Simulation summary

Formula, Space group, Case, Functional, Remark, Result
Ru5Al2, R-3m, -, DFT-LDA, -, electronic density of states near the Fermi level (within about 0.2 eV) 1.074 states/eV per atom; degree of spin polarisation around E_F 5.58 %; largest single-site spin moment (m_max) 0.918 Bohr magnetons
Cd4Al, Immm, -, BEEF-vdW, doubtful, electronic density of states near the Fermi level (within about 0.2 eV) 0.355 states/eV per atom
tetragonal Pd1 Rh2 Zn3, P4/mmm, +0.5% biaxial strain in the (100) plane, HSE06 hybrid DFT, -, electronic density of states near the Fermi level (within about 0.2 eV) 0.291 states/eV per atom; strain energy per atom 0.489 meV/atom; half-trace of the in-plane stress tensor (compression negative) 1.103 GPa
trigonal C1 N4 Nb3 Ta2, P3m1, -, GGA-PBEsol, -, electronic density of states near the Fermi level (within about 0.2 eV) 0.298 states/eV per atom; modulus of rigidity (Hill average) 215.9 GPa; E_VRH 533.2 GPa; c11 598.3 GPa; c12 219.1 GPa; c13 142.2 GPa
hexagonal Al2 Hf6 Pt1, P6̄2m, at 8 GPa, LAK, -, electronic density of states near the Fermi level (within about 0.2 eV) 0.640 states/eV per atom
V3Cu, Cmmm, at 5 GPa, WC, -, electronic density of states near the Fermi level (within about 0.2 eV) 0.898 states/eV per atom; mean Fermi velocity ⟨v_F⟩ 3.316 10⁵ m/s
hexagonal C2 Hf1 Mo1, P6₃/mmc, -, HSE12+SOC, -, electronic density of states near the Fermi level (within about 0.2 eV) 0.020 states/eV per atom
tetragonal As1 Si1 Te2 Ti2, P4̄m2, -, r2SCAN meta-GGA, -, electronic density of states near the Fermi level (within about 0.2 eV) 0.326 states/eV per atom
rhombohedral C1 Ge1 Mo2, R3m, -, HSE06 hybrid DFT, -, electronic density of states near the Fermi level (within about 0.2 eV) 0.454 states/eV per atom; mean Fermi velocity ⟨v_F⟩ 5.522 10⁵ m/s
orthorhombic Cu1 Ru2 W1, Pmmm, -, r2SCAN meta-GGA, -, electronic density of states near the Fermi level (within about 0.2 eV) 0.468 states/eV per atom; mean Fermi velocity ⟨v_F⟩ 3.984 10⁵ m/s; direction-averaged Drude plasma frequency 4.186 eV; direction-averaged ρλ 14.35 10⁻¹⁶ Ω m²
tetragonal C1 Ni1 Rh2 Zn1, P4/mmm, -, GGA-PBEsol, -, electronic density of states near the Fermi level (within about 0.2 eV) 0.261 states/eV per atom; modulus of rigidity (Hill average) 100.2 GPa; E_VRH 263.8 GPa; c11 452.9 GPa; c12 152.3 GPa; c13 139.8 GPa
Ta3Zr2CN4, P3m1, -, SCAN, -, electronic density of states near the Fermi level (within about 0.2 eV) 0.512 states/eV per atom
orthorhombic La2 Ni2 Zn1, Immm, -, GGA-PBEsol, -, electronic density of states near the Fermi level (within about 0.2 eV) 0.827 states/eV per atom; direction-averaged Drude plasma frequency 3.571 eV; direction-averaged ρλ 13.93 10⁻¹⁶ Ω m²
rhombohedral As1 Cd1 N1 Zr1, R3̄m, -, HSE06 hybrid DFT, -, electronic density of states near the Fermi level (within about 0.2 eV) 0.080 states/eV per atom
Mg2LaCu, F-43m, -, WC, -, electronic density of states near the Fermi level (within about 0.2 eV) 0.500 states/eV per atom; mean Fermi velocity ⟨v_F⟩ 3.507 10⁵ m/s
tetragonal Au2 Ni1, I4/mmm, -, HSEsol, -, electronic density of states near the Fermi level (within about 0.2 eV) 0.342 states/eV per atom; mean Fermi velocity ⟨v_F⟩ 7.888 10⁵ m/s
trigonal Ga1 In1 Te1, P3m1, -1% uniaxial strain along [0001], r2SCAN meta-GGA, -, electronic density of states near the Fermi level (within about 0.2 eV) 0.299 states/eV per atom; mean Fermi velocity ⟨v_F⟩ 7.931 10⁵ m/s; strain energy per atom 0.298 meV/atom; uniaxial tensile stress (negative in compression) -0.297 GPa
orthorhombic Si1 Ta5, Cmmm, -, HSE06 hybrid DFT, -, electronic density of states near the Fermi level (within about 0.2 eV) 0.456 states/eV per atom
VCu3, Pm-3m, -, r2SCAN+SOC, -, electronic density of states near the Fermi level (within about 0.2 eV) 0.519 states/eV per atom; largest single-site spin moment (m_max) 2.349 Bohr magnetons; maximum on-site orbital magnetic moment (absolute value) 0.012 Bohr magnetons
tetragonal Ag1 Au2 La1, I4/mmm, on the lattice of LaRhAu2, r2SCAN meta-GGA, -, electronic density of states near the Fermi level (within about 0.2 eV) 0.618 states/eV per atom; mean Fermi velocity ⟨v_F⟩ 4.913 10⁵ m/s
WN, Pm-3m, -, r2SCAN+SOC, -, electronic density of states near the Fermi level (within about 0.2 eV) 0.279 states/eV per atom
tetragonal Al1 Au3, P4/mmm, -, LDA (VWN), -, electronic density of states near the Fermi level (within about 0.2 eV) 0.339 states/eV per atom
trigonal Ga4 N1 P2 Sb1, P3m1, -1% uniaxial strain along [1-100], vdW-DF2, -, electronic density of states near the Fermi level (within about 0.2 eV) 0.119 states/eV per atom
trigonal Ni1 Pd1 Re1 Se6, P312, -, r2SCAN+rVV10, -, electronic density of states near the Fermi level (within about 0.2 eV) 0.778 states/eV per atom
rhombohedral Al3 Ga2, R3̄m, -, BLYP, -, electronic density of states near the Fermi level (within about 0.2 eV) 0.448 states/eV per atom
tetragonal C2 Hf1 Zr1, P4/mmm, -, DFT-LDA, -, electronic density of states near the Fermi level (within about 0.2 eV) 0.141 states/eV per atom
Heusler VNi₂Sn, -, -, rSCAN, -, electronic density of states near the Fermi level (within about 0.2 eV) 1.059 states/eV per atom; mean Fermi velocity ⟨v_F⟩ 2.238 10⁵ m/s; degree of spin polarisation around E_F 40.64 %; largest single-site spin moment (m_max) 1.806 Bohr magnetons
tetragonal Ag1 Cu2 Sb1 Te4, I4̄2m, on the lattice of AgCu2AsTe4, SCAN+rVV10, -, electronic density of states near the Fermi level (within about 0.2 eV) 0.146 states/eV per atom
Cr4Ru, I4/m, "+2% biaxial strain in the (001) plane, other dimensions held", rVV10, -, electronic density of states near the Fermi level (within about 0.2 eV) 1.244 states/eV per atom
tetragonal Cu1 Ni2 Sn1, I4/mmm, "+2% biaxial strain in the (001) plane, other dimensions held", GGA-PBEsol, -, electronic density of states near the Fermi level (within about 0.2 eV) 0.597 states/eV per atom; mean Fermi velocity ⟨v_F⟩ 4.998 10⁵ m/s; strain energy per atom 10.74 meV/atom; half-trace of the in-plane stress tensor (compression negative) 6.266 GPa
tetragonal Ca4 Cu1 Zn1, P4/mmm, on the lattice of Ca4AuZn, r2SCAN meta-GGA, -, "electronic density of states near the Fermi level (within about 0.2 eV) 0.912 states/eV per atom; direction-averaged Drude plasma frequency 4.385 eV; ħω_p,ab 4.251 eV; unscreened plasma frequency along c 4.640 eV; direction-averaged ρλ 14.71 10⁻¹⁶ Ω m²; product of resistivity and electron mean free path in the ab plane 15.21 10⁻¹⁶ Ω m²"
cubic Co4 Sc1 Ti1, F4̄3m, -, LDA (VWN), -, electronic density of states near the Fermi level (within about 0.2 eV) 1.111 states/eV per atom